Calculated properties

formula & system & method & remark & result \\
\hline
an isolated pair of neutral K and Sr atoms & lowest electronic state found, classical scattering by the repulsive part of the potential, by centre-of-mass energy & scalar-relativistic MP2 & not checked against measurements & transport cross section at 100 eV 4.58 Å²; transport cross section at 300 eV 2.59 Å²; transport cross section at 1000 eV 1.24 Å² \\
an isolated pair of neutral Mn and Ag atoms & lowest electronic state found, classical scattering by the repulsive part of the potential, by centre-of-mass energy & scalar-relativistic r2SCAN & not checked against measurements & transport cross section at 100 eV 4.10 Å²; transport cross section at 300 eV 2.51 Å²; transport cross section at 1000 eV 1.39 Å²; transport cross section at 3000 eV 0.744 Å² \\
isolated neutral B–Ga diatomic system & energy: CM frame, scattering: classical, potential: repulsive part, state: lowest found & scalar-relativistic LDA & not checked against measurements & transport cross section at 100 eV 1.99 Å²; transport cross section at 300 eV 1.07 Å²; transport cross section at 1000 eV 0.484 Å²; transport cross section at 3000 eV 0.193 Å² \\
isolated neutral As–Sn diatomic system & energy: CM frame, scattering: classical, potential: repulsive part, state: lowest found & scalar-relativistic MP2 & not checked against measurements & transport cross section at 100 eV 4.62 Å²; transport cross section at 300 eV 2.98 Å² \\
an isolated pair of neutral Sr and I atoms & lowest electronic state found, classical scattering by the repulsive part of the potential, by centre-of-mass energy & scalar-relativistic r2SCAN & not checked against measurements & transport cross section at 100 eV 5.95 Å²; transport cross section at 300 eV 3.55 Å²; transport cross section at 1000 eV 1.89 Å²; transport cross section at 3000 eV 0.998 Å² \\
isolated neutral V–Kr diatomic system & energy: CM frame, scattering: classical, potential: repulsive part, state: lowest found & scalar-relativistic r2SCAN & not checked against measurements & transport cross section at 100 eV 4.13 Å²; transport cross section at 300 eV 2.47 Å²; transport cross section at 1000 eV 1.26 Å²; transport cross section at 3000 eV 0.615 Å² \\
isolated neutral K–Pd diatomic system & energy: CM frame, scattering: classical, potential: repulsive part, state: lowest found & scalar-relativistic r2SCAN & not checked against measurements & transport cross section at 100 eV 3.89 Å²; transport cross section at 300 eV 2.42 Å²; transport cross section at 1000 eV 1.33 Å²; transport cross section at 3000 eV 0.657 Å² \\
an isolated pair of neutral K and Ba atoms & lowest electronic state found, classical scattering by the repulsive part of the potential, by centre-of-mass energy & scalar-relativistic LDA & not checked against measurements & transport cross section at 100 eV 5.10 Å²; transport cross section at 300 eV 2.96 Å²; transport cross section at 1000 eV 1.45 Å²; transport cross section at 3000 eV 0.719 Å² \\
isolated neutral He–Tl diatomic system & energy: CM frame, scattering: classical, potential: repulsive part, state: lowest found & scalar-relativistic MP2 & not checked against measurements & transport cross section at 100 eV 1.93 Å²; transport cross section at 300 eV 0.983 Å²; transport cross section at 1000 eV 0.422 Å²; transport cross section at 3000 eV 0.168 Å² \\
isolated neutral K–Ga diatomic system & energy: CM frame, scattering: classical, potential: repulsive part, state: lowest found & scalar-relativistic ωB97M-V & not checked against measurements & transport cross section at 100 eV 3.68 Å²; transport cross section at 300 eV 2.08 Å²; transport cross section at 1000 eV 1.05 Å²; transport cross section at 3000 eV 0.517 Å² \\
isolated neutral B–Cs diatomic system & energy: CM frame, scattering: classical, potential: repulsive part, state: lowest found & scalar-relativistic Hartree-Fock & not checked against measurements; the basis may hold a barely bound electron too tightly & transport cross section at 1000 eV 0.747 Å²; transport cross section at 3000 eV 0.310 Å² \\
an isolated pair of neutral Ni atoms & lowest electronic state found, classical scattering by the repulsive part of the potential, by centre-of-mass energy & scalar-relativistic LDA & not checked against measurements & transport cross section at 100 eV 3.20 Å²; transport cross section at 300 eV 2.03 Å²; transport cross section at 1000 eV 1.08 Å²; transport cross section at 3000 eV 0.571 Å² \\
isolated neutral F–Si diatomic system & energy: CM frame, scattering: classical, potential: repulsive part, state: lowest found & scalar-relativistic PBE0 & not checked against measurements & transport cross section at 100 eV 2.07 Å²; transport cross section at 300 eV 1.17 Å²; transport cross section at 1000 eV 0.477 Å²; transport cross section at 3000 eV 0.191 Å² \\
an isolated pair of neutral Sr and Sn atoms & lowest electronic state found, classical scattering by the repulsive part of the potential, by centre-of-mass energy & scalar-relativistic CCSD(T) & not checked against measurements & transport cross section at 100 eV 5.43 Å²; transport cross section at 300 eV 3.31 Å²; transport cross section at 1000 eV 1.84 Å²; transport cross section at 3000 eV 0.967 Å² \\
isolated neutral Se–La diatomic system & energy: CM frame, scattering: classical, potential: repulsive part, state: lowest found & scalar-relativistic MP2 & not checked against measurements; less sure, as one determinant describes the pair poorly & transport cross section at 100 eV 5.40 Å²; transport cross section at 300 eV 3.33 Å²; transport cross section at 1000 eV 1.80 Å²; transport cross section at 3000 eV 0.945 Å² \\
isolated neutral Kr–Pb diatomic system & energy: CM frame, scattering: classical, potential: repulsive part, state: lowest found & scalar-relativistic r2SCAN & not checked against measurements & transport cross section at 100 eV 5.63 Å²; transport cross section at 300 eV 3.53 Å²; transport cross section at 1000 eV 1.99 Å²; transport cross section at 3000 eV 1.08 Å² \\
isolated neutral Ga–Xe diatomic system & energy: CM frame, scattering: classical, potential: repulsive part, state: lowest found & scalar-relativistic r2SCAN & not checked against measurements & transport cross section at 100 eV 4.88 Å²; transport cross section at 300 eV 3.00 Å²; transport cross section at 1000 eV 1.67 Å²; transport cross section at 3000 eV 0.873 Å² \\
an isolated pair of neutral Xe and Pt atoms & lowest electronic state found, classical scattering by the repulsive part of the potential, by centre-of-mass energy & scalar-relativistic r2SCAN & not checked against measurements & transport cross section at 100 eV 5.76 Å²; transport cross section at 300 eV 3.86 Å²; transport cross section at 1000 eV 2.26 Å²; transport cross section at 3000 eV 1.27 Å² \\
an isolated pair of neutral Ir and Bi atoms & lowest electronic state found, classical scattering by the repulsive part of the potential, by centre-of-mass energy & scalar-relativistic LDA & not checked against measurements & transport cross section at 100 eV 6.02 Å²; transport cross section at 300 eV 4.06 Å²; transport cross section at 1000 eV 2.40 Å²; transport cross section at 3000 eV 1.39 Å² \\
an isolated pair of neutral Y and In atoms & lowest electronic state found, classical scattering by the repulsive part of the potential, by centre-of-mass energy & scalar-relativistic PBE0 & not checked against measurements & transport cross section at 100 eV 5.26 Å²; transport cross section at 300 eV 3.25 Å²; transport cross section at 1000 eV 1.82 Å²; transport cross section at 3000 eV 0.967 Å² \\
isolated neutral Sc–Pd diatomic system & energy: CM frame, scattering: classical, potential: repulsive part, state: lowest found & scalar-relativistic ωB97M-V & not checked against measurements & transport cross section at 100 eV 3.82 Å²; transport cross section at 300 eV 2.42 Å²; transport cross section at 1000 eV 1.35 Å²; transport cross section at 3000 eV 0.688 Å² \\
isolated neutral O–As diatomic system & energy: CM frame, scattering: classical, potential: repulsive part, state: lowest found & scalar-relativistic ωB97M-V & not checked against measurements & transport cross section at 100 eV 2.47 Å²; transport cross section at 300 eV 1.46 Å²; transport cross section at 1000 eV 0.680 Å²; transport cross section at 3000 eV 0.305 Å² \\
an isolated pair of neutral Ru and Hg atoms & lowest electronic state found, classical scattering by the repulsive part of the potential, by centre-of-mass energy & scalar-relativistic ωB97M-V & not checked against measurements & transport cross section at 100 eV 5.49 Å²; transport cross section at 300 eV 3.54 Å²; transport cross section at 1000 eV 2.07 Å²; transport cross section at 3000 eV 1.17 Å² \\
isolated neutral Ru–Cs diatomic system & energy: CM frame, scattering: classical, potential: repulsive part, state: lowest found & scalar-relativistic PBE0 & not checked against measurements & transport cross section at 100 eV 5.38 Å²; transport cross section at 300 eV 3.53 Å²; transport cross section at 1000 eV 1.99 Å²; transport cross section at 3000 eV 1.08 Å² \\